Formula, Space group, System, Theory, Remark, Result, measured
zinc-blende InP, F4̄3m, -, LDA, -, calculated largest eigenvalue gap in the neighborhood of the Fermi level 0.333 eV; calculated E_LUMO − E_HOMO 0.333 eV, band gap = 1.35 eV (300 K)
SrMgAlSn₂, I4̄m2, "Ga at the Sn position (Ga_Sn), 1 in every 10 substituted", GGA-PBEsol, -, substitution energy E_sub 0.00 eV, -
VNi, Pnma, "Nb at the vanadium position (Nb_V) (10-fold site), 1 in every 16 substituted", r2SCAN+SOC, doubtful: it includes the strain energy of another functional's geometry, substitution energy E_sub 0.09 eV, -
ordered Cd₀.₇₅Hg₀.₂₅S, Pm3̄m, -, GGA-PBEsol, -, optical reflectance for 589 nm light 31.64 %; index of refraction n for 589 nm light 3.546; index of refraction n for 193 nm light 1.309; extinction coefficient at 193 nm 1.861, -
ordered CdS₀.₇₅Se₀.₂₅ (010), C2/m, 3.9 Å thick film, LDA, -, valence band maximum below the vacuum level 5.52 eV, -
layered hexagonal MgMoN₂, -, "Au at the Mg position (Au_Mg), 1 in every 8 substituted", GGA-PBEsol, -, substitution energy E_sub 6.71 eV, -
IrCo₂Ag, R3̄m, "Ni at the Co position (Ni_Co) (next to 9 Co and 3 Ir), doped with 25% nickel", MS-B86bl, -, DOS near EF (about ±0.4 eV) 0.958 states/eV per atom; spin polarization P close to the Fermi level -42.91 %; total spin magnetic moment of the cell 6.012 μ_B; maximum atom-resolved spin moment 1.935 μ_B, -
Li2WO4-IV, C2/c, "(001) surface, 12.5 Å film", sX-LDA, -, valence band maximum below the vacuum level 8.60 eV, -